Simulation summary

| Crystal | Symmetry | Case | Theory | Remark | Result |
|---|---|---|---|---|---|
| Lu6IrTe2 | P-62m | - | HSE06 hybrid DFT | - | density of states within about 0.4 eV of the Fermi energy 0.665 states/eV per atom; highest Gamma-point phonon wavenumber of the calculated cell 135.1 cm^-1 |
| Cr3Si-type Mo₃Sn | - | Hf substitutional on Mo, 1 of 24 replaced | rev-vdW-DF2 | doubtful: it includes the strain energy of another functional's geometry | ΔE_sub -0.98 eV |
| Y15AuO24 | R-3 | - | HSE06 hybrid DFT | - | calculated largest gap near E_F 2.264 eV; calculated gap between the highest occupied and lowest unoccupied levels 2.264 eV; maximum atom-resolved spin moment 0.918 Bohr magnetons |
| ZnCrAlS4 | Imma | Ga substituting for Al, 1 in 4 | DFT (PBEsol) | - | ΔE_sub 1.39 eV |